First-principles data

| Compound | Space group | Case | Functional | Remark | Formation energy [eV] |
|---|---|---|---|---|---|
| SnGe3 | P63mc | Ge_Sn (q = 0), supercell of 32 atoms, under tin-rich conditions | revPBE | doubtful: it includes the strain energy of another functional's geometry | -0.32 |
| L12 Pt3Fe | Pm-3m | V_Fe (q = 0), supercell of 32 atoms, under iron-rich conditions | BLYP | doubtful: it includes the strain energy of another functional's geometry | -0.33 |
| CuAu-I AlGaAs2 | - | Al_Ga (q = 0), pure-element reservoirs, 64-atom supercell | PBEsol+D3 | doubtful: it includes the strain energy of another functional's geometry | -0.24 |
| InAlPAs | R3m | As_In (q = 0), pure-element reservoirs, 28-atom supercell | DFT-PBE | - | 1.28 |